First-principles data

Compound & Space group & Functional & Result \\
\hline
orthorhombic Co$_3$Rh$_3$V$_2$ & Pmmm & r2SCAN meta-GGA & mean spins with what they induce (V) 0.85 μB \\
orthorhombic FeO$_3$Sc & Pnma & r2SCAN meta-GGA & mean spins with what they induce (Fe) 4.73 μB \\
Rb2NaMnF6 & I4/mmm & r²SCAN+U & mean spins with what they induce (Mn) 4 μB \\
triclinic CrF$_6$Pd & P$\bar{1}$ & r²SCAN+U & mean spins with what they induce (Pd) 1 μB; mean spins with what they induce (Cr) 3 μB \\
monoclinic MnO$_3$Sr & C2/c & r2SCAN meta-GGA & mean spins with what they induce (Mn) 2.82 μB \\
triclinic AuF$_6$Ge & P$\bar{1}$ & r²SCAN+rVV10 & mean spins with what they induce (Au) 1 μB \\
hexagonal EuZn$_5$ & P6/mmm & r²SCAN+U & mean spins with what they induce (Eu) 7.25 μB \\
monoclinic Cl$_6$CsInNb & C2/c & r²SCAN+rVV10 & mean spins with what they induce (Nb) 1 μB \\